Formula	Space group	System	Method	Remark	Result
tungsten (110) after deposition of 14.2 F per nm² onto the bare surface	-	one impact of a neutral 25 eV Ar atom, along the normal, aimed 0.1 Å from the highest W atom, closest distance of the line 1.27 Å to F 1.6 Å above the top and 1.48 Å to F 1.6 Å above the top, with the slab at 0 K, depths taken from the host's highest atom, positive beneath, negative above	r2SCAN molecular dynamics	one trajectory, not a mean	instantaneous slab kinetic energy (t = 1.2 fs) 0.00 eV; instantaneous slab kinetic energy (t = 7.1 fs) 0.00 eV; instantaneous slab kinetic energy (t = 13 fs) 0.05 eV; instantaneous slab kinetic energy (t = 20.4 fs) 1.99 eV; instantaneous slab kinetic energy (t = 31.1 fs) 4.83 eV; instantaneous slab kinetic energy (t = 35.6 fs) 10.23 eV
bare Ti(0001)	-	C atom (in C5H7O; bonded to 3 H and C; one of 2 alike) of reacted acetylacetone (enol) (split into C5H7O (on Ti), O (on Ti) and H (on Ti)), coverage 0.84 per nm²	RPBE ΔSCF on r2SCAN+rVV10 geometries	its lab check passed, but had no case like this; other products may be lower	C 1s binding energy (referenced to the Fermi level, calibrated to one measured line) 284.82 eV
HfO2, tetragonal, S.G. P42/nmc, cation sites 6.25% Y and 6.25% V	-	fully relaxed Hf28Y2V2O64 supercell, one special quasi-random structure	DFT-LDA	not checked against measurements; the tetragonal cell is distorted, and is tetragonal only on average	direction-averaged optical permittivity 5.32
Mg diffusion along the Σ3 (112)[1-10] symmetric tilt grain boundary in fcc Al	-	-	GGA-PBEsol	the same calculation in r2SCAN missed its lab check	migration energy of the substitutional magnesium–aluminum vacancy complex along [1-10] 0.43 eV; migration energy of the substitutional magnesium–aluminum vacancy complex along [11-1] 0.71 eV; barrier to magnesium migration by an interstitial or interstitialcy mechanism along [11-1] 0.88 eV
AlAs (110) surface, otherwise clean	-	reaction AsH2C(CH3)3(g) + Cl* → AsHC(CH3)3* + HCl(g) (exchange with a surface group; the molecule's H atom bonds to the surface group's Cl atom, and the rest of the molecule stays on the surface) at a surface Al atom, H adsorbed on a neighbouring As atom, 1.36 nm² slab cell	rev-vdW-DF2//r2SCAN+rVV10	not checked against measurements	adsorption energy before reaction (negative if bound) -1.04 eV; E_rxn (separated products vs. separated reactants) 1.20 eV
amorphous indium zinc oxide with an atomic In:Zn ratio of 2:1	-	Zn atom (bonded to 3 O and 1 H; to 4 O without the defect; 1.82 Å from the defect) at interstitial H (charge -1; as H on metal; nearest metals In at 1.7 Å, Zn at 1.8 Å, In at 2.1 Å, In at 3.3 Å and In at 3.4 Å)	LAK on r2SCAN geometries	such values missed their lab check; a learned potential made the glass; usually not the lowest form at this charge	⁶⁷Zn NQCC (C_Q) 53.1 MHz
SiC	F-43m	O substituting for C at the C-core Lomer edge dislocation, Burgers vector 1/2⟨110⟩, line along ⟨110⟩, glide plane (001), core structure: 5/7 ring, one defect per 12.3 Å of line	HSE06 on r2SCAN geometries	the same calculation in r2SCAN missed its lab check in Si; may be much too strong, as the cell's other dislocations add to the shear; the crystal between the cell's cores is strongly sheared	binding energy to the dislocation in charge state +2 (positive = attractive) 1.22 eV; binding energy to the dislocation in charge state +1 (positive = attractive) 1.53 eV; binding energy to the dislocation in charge state 0 (positive = attractive) 1.80 eV
theta-Al2O3	-	Hf_Al–H_i pair, charge -2, Cs symmetry, local vibrational mode: the 2nd highest of 3	RPBE at r2SCAN's lattice	-	harmonic vibrational frequency (100-site supercell, single k-point) 1458 1/cm
amorphous CaMgSi2O6	-	reaction Ca-O + H2 → Ca-H + H-O of one molecule with one Ca-O bond, at one 2.33 Å bond picked as typical, with the attacked Ca bonded to 8 O, and the leaving O to 1 Si, 1 Mg and 2 Ca at angles of 84°, 91° and 140° to the bond	rev-vdW-DF2 on r2SCAN+rVV10 geometries	the same calculation in r2SCAN+rVV10 missed its lab check on reaction energies; a learned potential made the glass; other bonds change too; the search is unsure in glasses with a metal	reaction energy ΔE referenced to the isolated molecule and the bare glass, negative if favorable 1.96 eV
gaseous CoEt(CO)4⁺	-	doublet, cation of: tetracarbonyl(ethyl)cobalt	ωB97X-D3(BJ)	-	min. Co-C distance (centre to ligand) 1.901 Å; maximum centre-to-ligand Co–C distance 2.026 Å; smallest angle subtended at cobalt by two bonded carbon atoms 83 °; ∠(C–Co–C)_max 171 °
SiH2Cl on Si-terminated tetragonal MoSi2(112) with 8.1 preadsorbed Cl atoms per nm²	-	in-plane cell area 1.24 nm²	optB88-vdW//rev-vdW-DF2	the same calculation in rev-vdW-DF2 missed its lab check on clean surfaces; the surface itself rearranges; the layer rearranges into a higher form than its reference, and a lower one may exist; an adsorbed state may be short-lived; the layer has a lower arrangement that the search missed; may include a further rebuilding of the surface	change in E_ads with respect to the pristine surface (positive = less strongly bound) 1.23 eV
monoclinic HfO2(010) slab contacted on both sides by TiN(001), with a surplus of 3.7 O atoms nm⁻²	-	Ti atom (bonded to 1 H at 1.97 Å and 5 N at 2.02 to 2.17 Å; bonded to the added H; 4.1 Å into the electrode from the electrode's other outer plane) at interstitial H (2.7 Å into the electrode from the electrode's outer plane) in a stack	PBEsol ΔSCF on r2SCAN geometries	atoms' shifts narrowly missed their lab check; one small model of the interface	Ti 2p3/2 BE (vs. EF, calibrated to one measured line) 455.26 eV; Ti 2p XPS peak shift on the binding-energy scale, measured from the mean position inside the defect-free electrode -0.17 eV; Ti 2p ΔBE (initial-state part, ref. mean BE inside the electrode without the defect) -0.18 eV; final-state shift ΔE_final(Ti 2p) from the defect-free electrode-interior average 0.01 eV
rutile (101) TiO2/SnO2 SL	-	3/1 cation-layer stacking, stress-free Pc structure	GGA-PBEsol	not checked against measurements; the rutile cell can't hold a distortion that may lower it	softest optical mode frequency at Γ (48 atoms per cell, LO-TO splitting not included) 78 1/cm; highest optical phonon frequency at q = 0 (48-atom cell, no non-analytical correction) 782 1/cm
a Ga vacancy with added 2 H near the interface of amorphous Al2O3 on amorphous InGaZnO4	-	2.2 Å into the amorphous InGaZnO4 from interface 1	HSE06 hybrid DFT	one site in one model; the passivant doesn't stay bonded at the defect	total spin magnetization in charge state +5 0.00 μB
ordered Hf0.5Zr0.5O2	Pc	W_Hf–Y_Zr pair, defect with net charge +1 in the polar orthorhombic polymorph, (001) planes occupied alternately by hafnium and zirconium	r2SCAN meta-GGA	such values missed their lab check	O 1s binding energy shift from the defect-free crystal in the initial-state approximation, for one atom 3.1 Å from the defect centre (lower value of 2 site types at this distance) -0.18 eV; O 1s BE shift vs. defect-free bulk in the initial-state approximation (single atom 3.1 Å from the defect centre, higher-valued of 2 environments at this distance) 0.29 eV; initial-state shift in O 1s core-electron binding energy (ΔCEBE) from its perfect-crystal value, for a single atom 3.3 Å from the defect center -0.13 eV; initial-state shift in O 1s core-electron binding energy (ΔCEBE) from its perfect-crystal value, for a single atom 3.5 Å from the defect center 0.22 eV; initial-state shift in O 1s core-electron binding energy (ΔCEBE) from its perfect-crystal value, for a single atom 3.6 Å from the defect center 0.24 eV; initial-state shift in O 1s core-electron binding energy (ΔCEBE) from its perfect-crystal value, for a single atom 3.7 Å from the defect center 0.37 eV
Os monomer on monolayer MoSe2	-	-	HSE06//r2SCAN+rVV10	the same calculation in r2SCAN+rVV10 missed its lab check on barriers; the adatom is metastable, as it's lower once it enters or rearranges the surface; assumes that the spin changes freely along the path	Ed (hopping, easiest direction) 1.093 eV